First-principles data

r2SCAN meta-GGA run on CCs6P5Pt3 (space group P1), near pair finished: pairwise interaction energy ΔE_int (positive = repulsive) = -2.170 eV